Simulation summary

Q: What does HSE06 give for Bi₂O₃ (bismuth oxide) [P6₃mc]?
A: The calculated lowest direct bandgap is 2.64 eV.
Measurements on Bi2O3 (β, tetragonal, P-421c) find a band gap of 2.58 eV.

Q: What does r2SCAN+U give for RuNiSrO₆ [P312]?
A: The calculated lowest direct bandgap is 0.23 eV.

Task: estimate the HSE06 result for Bi₃LiO₄Br₂ [Amm2].
Answer: calculated lowest direct bandgap 3.99 eV

Q: What does HSE06 give for PaYBr₈ [I-4]?
A: The calculated lowest direct bandgap is 2.19 eV.

Q: What does HSE06 give for Ba2InTaO6 [Fm-3m]?
A: The calculated lowest direct bandgap is 5.97 eV, the volumetric mass density is 7.77 g/cm3 and the decomposition energy ΔEd (compound minus competing phases) is -69 meV per atom.

Task: estimate the r2SCAN+rVV10 result for LiPb2O2Cl [Cm].
Answer: calculated lowest direct bandgap 2.37 eV

Task: estimate the HSE06 result for MgSO₄ (magnesium sulfate) [Pmn2₁].
Answer: calculated lowest direct bandgap 7.98 eV, volumetric mass density 3.08 g/cm3 and decomposition energy ΔEd (compound minus competing phases) 32 meV per atom
When MgSO4 (orthorhombic) is measured, the density is 2.93 g/cm³ (observed density).

Task: estimate the r2SCANh result for Th2AsON [P3m1].
Answer: calculated lowest direct bandgap 1.86 eV, volumetric mass density 9.51 g/cm3 and decomposition energy ΔEd (compound minus competing phases) -23 meV per atom

Task: estimate the HSE06 result for FeCdS₂ [R-3m].
Answer: calculated lowest direct bandgap 1.69 eV

Task: estimate the HSE06 result for Mg2BeAs2 [P-4m2].
Answer: calculated lowest direct bandgap 1.07 eV

Q: What does HSE06 give for Ge₄P₃H₇ [R3]?
A: The calculated lowest direct bandgap is 4.13 eV.

Q: What does r2SCAN+rVV10 give for AuLaOTe [P4/nmm]?
A: The calculated lowest direct bandgap is 1.24 eV.

Task: estimate the r2SCAN result for Ti₃Li₅O₈ [F222].
Answer: calculated lowest direct bandgap 0.55 eV

Q: What does HSE06 give for NaH₆B [Fdd2]?
A: The calculated lowest direct bandgap is 7.83 eV, the volumetric mass density is 0.76 g/cm3 and the decomposition energy ΔEd (compound minus competing phases) is 36 meV per atom.

Q: What does HSE06 give for Ba₂CuP₂O₈ [C2/m]?
A: The calculated lowest direct bandgap is 4.18 eV and the volumetric mass density is 4.19 g/cm3.

Q: What does HSE06 give for CuAlI4 [I-4]?
A: The calculated lowest direct bandgap is 3.84 eV.